Computed values

Formula  Space group  Theory  Result
orthorhombic Si<sub>2</sub>CO<sub>6</sub>  C222  DFT-PBE  unit-cell parameter a 4.922 Å; b lattice parameter 8.172 Å; lattice parameter c 5.279 Å; ρ<sub>calc</sub> 2.568 g cm⁻³; average nearest-neighbor distance ⟨d<sub>NN</sub>⟩ 1.488 Å
monoclinic HfMoCN  Pm  PET-OMat-S (machine-learned potential)  bulk modulus B<sub>0</sub> 255 GPa